Computed values

- barium zinc pyrophosphate (P-1), strontium dopant on a barium site, 1 in 4: PBEsol (remark: doubtful: the cell isn't fully relaxed) substitution energy 0.23 eV
- tetradymite (Bi2Te2S) (R-3m), antimony dopant on a bismuth site, 1 in 14: r2SCAN+D3(BJ) substitution energy 0.38 eV
- β-selenium dioxide (Pmc21), cadmium dopant on a selenium site (site 1 of 2), 1 in 16: r2SCAN+D3(BJ)-ATM substitution energy 0.08 eV
- CuInTe2 (I-42d), Cd substituting for Cu, 1 in 8: r2SCAN substitution energy 0.27 eV
- Rh2Pd (I4/mmm), nickel dopant on a rhodium site, 1 in 18: OFR2 (remark: doubtful: it includes the strain energy of another functional's geometry) substitution energy 0.12 eV
- ordered Mg0.25Cd0.25Zn0.5Te (P3m1), bismuth dopant on a tellurium site (next to 4 Zn), 1 in 16: r2SCAN+D4 substitution energy 2.09 eV
- Ga2AlPAs2 (C2), germanium dopant on a gallium site (next to 3 As and 1 P), 1 in 12: LDA (remark: doubtful: it includes the strain energy of another functional's geometry) substitution energy 1.38 eV
- ordered Zr0.5Ti0.5GeO4 (P2), aluminum dopant on a germanium site (site 1 of 2), 1 in 4: r2SCAN substitution energy -1.64 eV
- ordered In0.75Ga0.25As0.625Sb0.375 (Cm), tin dopant on an antimony site (site 2 of 3), 1 in 6: MS0 (remark: doubtful: it includes the strain energy of another functional's geometry) substitution energy 0.77 eV
- dithallium tritelluride (C2/m), antimony dopant on a tellurium site (4-fold site), 1 in 18: LDA (remark: doubtful: it includes the strain energy of another functional's geometry) substitution energy -0.20 eV
- AgCuAu2Sn2 (C2/m), indium dopant on a silver site, 1 in 6: PBEsol substitution energy 0.21 eV
- ordered In0.6Ga0.4P0.4Sb0.6 (C2), nickel dopant on a gallium site, 1 in 6: LDA (remark: doubtful: it includes the strain energy of another functional's geometry) substitution energy 1.46 eV